DFT results

DFT (r2SCAN) run on K2PdS2 (Pbam) finished: atomic volume = 24.4 Å^3/atom
PET-OMAD-S (machine-learned potential) run on IrPTe (P213) finished: atomic volume = 18.3 Å^3/atom
DFT (r2SCAN) run on Y4RuNi3 (P4/mmm) finished: atomic volume = 19.2 Å^3/atom
r²SCAN+rVV10 run on PtTeCl2 (P-1) finished: atomic volume = 24.5 Å^3/atom
DFT (r2SCAN) run on BaCa7Pb16 (Pm) finished: atomic volume = 31.9 Å^3/atom
GFN1-xTB (tight binding) run on Sn3Ge2 (Imm2) finished: atomic volume = 28.9 Å^3/atom
rVV10 run on HfSeHI (R3m) finished: atomic volume = 21.1 Å^3/atom
DFT (PBEsol) run on Sr2Ni4MgZn5 (Cmmm) finished: atomic volume = 16.6 Å^3/atom
PET-OMat-S (machine-learned potential) run on SrMgAg (Fmmm) finished: atomic volume = 29.0 Å^3/atom
DFT (PBEsol) run on CuZnP2O7 (C2/c) finished: atomic volume = 10.9 Å^3/atom
AM05 run on Pb4SeS3 (Cmmm) finished: atomic volume = 26.5 Å^3/atom
MACE-MPA-0 (machine-learned potential) run on Y7Co2Te2 (Imm2) finished: atomic volume = 26.4 Å^3/atom
r²SCAN-L run on Ti4IrAu (P4/mmm) finished: atomic volume = 16.3 Å^3/atom
DFT (PBEsol) run on Pt5Cu (C2/m) finished: atomic volume = 14.5 Å^3/atom
DFT (PBEsol) run on Sr2Cu2SiGe3 (Pm) finished: atomic volume = 19.8 Å^3/atom
DFT (r2SCAN) run on TiPtSO3 (Cm) finished: atomic volume = 12.6 Å^3/atom
hybrid DFT (HSE06) run on Mg4Cd6SeS3Te6 (C2) finished: atomic volume = 30.8 Å^3/atom
DFT (r2SCAN) run on YCuIn (P-62m) finished: atomic volume = 20.9 Å^3/atom
Stillinger-Weber (force field) run on Cd2Zn8Se3S5Te2 (C2) finished: atomic volume = 23.4 Å^3/atom
DFT (r2SCAN) run on Sr2Ag (C2/m) finished: atomic volume = 39.9 Å^3/atom
DFT (PBEsol) run on CdHg2ZnS4 (C2) finished: atomic volume = 23.6 Å^3/atom
DFT (PBEsol) run on RhCo (C2/m) finished: atomic volume = 12.0 Å^3/atom
AM05 run on K4ICl3 (Pm-3m) finished: atomic volume = 36.3 Å^3/atom
DFT (r2SCAN) run on Hf3Zr3FeSe2 (P31m) finished: atomic volume = 19.0 Å^3/atom